{"formula": "ZrCd", "sg": "P4/nmm, tetragonal", "xc": "r2SCAN meta-GGA", "formation enthalpy [eV atom⁻¹]": -0.14}
{"formula": "MgSc5Ni4", "sg": "P4/mmm, tetragonal", "xc": "MACE-MPA-0 (machine-learned potential)", "formation enthalpy [eV atom⁻¹]": -0.41}
{"formula": "NiAgCu4Al2", "sg": "R3m, rhombohedral", "xc": "r2SCAN meta-GGA", "formation enthalpy [eV atom⁻¹]": -0.14}
{"formula": "MgPtIn", "sg": "I4mm", "xc": "PET-OMat-S (machine-learned potential)", "formation enthalpy [eV atom⁻¹]": -0.53}